HSE06 run on BaCdO2 (Pnma) finished: heat of formation = -1.89 eV/atom
r2SCAN run on orthorhombic VW₃Ir₄ (Imm2, #44) finished: heat of formation = -0.25 eV/atom
LAK run on rhombohedral BaSrPbV₂O₈ (R3m, #160) (remark: doubtful: it includes the strain energy of another functional's geometry) finished: heat of formation = -2.87 eV/atom
rMS-RPBEl run on cubic TiPdZn₂ (F4̄3m, #216) (remark: doubtful: it includes the strain energy of another functional's geometry) finished: heat of formation = -0.43 eV/atom
r2SCAN+SOC run on monoclinic TiNb₂Si₃Ge₃ (C2, #5) finished: heat of formation = -0.43 eV/atom
r2SCAN+D3(BJ) run on orthorhombic CdHg₄S₂Se₃ (Imm2, #44) (remark: doubtful: it includes the strain energy of another functional's geometry) finished: heat of formation = -0.34 eV/atom
r2SCAN+SOC run on orthorhombic La₃In₅ (Cmcm, #63) finished: heat of formation = -0.69 eV/atom
HSE06 run on rhombohedral Zn₈Se₄Te₃S (R3m, #160) finished: heat of formation = -0.75 eV/atom